DFT results

Calculations on the (Al_C–v_C) defect complex in C (carbon) (No. 227) (net spin 0 μB at charge +1 and 1 μB at charge 0) with DD-r²SCAN yield an E(+1/0) - E_VBM of 0.78 eV and an E_CBM - E(+1/0) of 4.81 eV.
Calculations on SiCl3I adsorbed on Co/Si-terminated CoSi2(110) with detailed balance with unit sticking on optB88-vdW//rev-vdW-DF2 (remark: the same calculation in rev-vdW-DF2 missed its lab check on binding energies) yield a common logarithm of the desorption rate coefficient k_des in s⁻¹ at 200 °C of 9.0, a common logarithm of the desorption rate coefficient k_des in s⁻¹ at 300 °C of 10.2 and a common logarithm of the desorption rate coefficient k_des in s⁻¹ at 400 °C of 11.1.
With ωB97M-V/SMD//B3LYP-D4, we obtain for the reaction of the HF2⁻ anion with In(OH)2(H2O)–OIn(OH)2(H2O) (model compound for In2O3) that cleaves the In–O linkage in water (3 further explicit waters, etchant at 1 mol/L, a path on which the metal first binds the new group) (remark: this method missed its lab check; includes the metal's uptake of water; the metal may hold too few waters; forms with a further bridge, which can be much lower, were left out) a relative electronic energy of the pre-reactive complex (separated reactants set to zero) of -147.8 kJ/mol and an electronic energy of TS1 relative to separated reactants, In–F forming and In–O breaking of -119.9 kJ/mol.
Calculations on [Ru(CH2N5)2(H2O)4](aq) (octahedral, singlet, ligand bound by 2 ring N; ligand, in any protonation state: 5-aminotetrazolate) with ωB97M-V/SMD//B3LYP-D4 with no outer waters yield an intrinsic atomic orbital partial charge on ruthenium of 0.82 e, a mean intrinsic atomic orbital charge per 5-aminotetrazolate ligand of -0.66 e, a ⟨q_IAO⟩ of the H₂O ligands of 0.13 e and a max q_IAO(H) of 0.432 e.